DFT results

| Formula | Space group | Case | Method | Result |
|---|---|---|---|---|
| Nb3Sb2Te5 | I-43m, No. 217 | - | hybrid DFT (HSE06) | calculated largest gap near EF 1.260 eV; calculated HOMO-LUMO energy gap ΔEHL 1.260 eV |
| Ti5N2 | P-1, No. 2 | - | DFT (PBEsol) | electronic DOS in a window of about ±0.4 eV centered on the Fermi energy 0.709 states/eV per atom |
| TaPt2S2Se4 | P3m1, No. 156 | neutral vacancy on the Se sublattice (site 1 of 4), supercell size: 36 atoms | DFT-LDA | electronic DOS in a window of about ±0.4 eV centered on the Fermi energy 0.350 states/eV per atom |
| CoPtZn2 | Fm-3m, No. 225 | (110) surface plane, 6.2 Å thick film | DFT (r2SCAN) | average nearest-neighbor distance 2.532 Å; slab thickness d between the centres of the outermost atoms 4.487 Å; closest atom–atom distance 2.496 Å |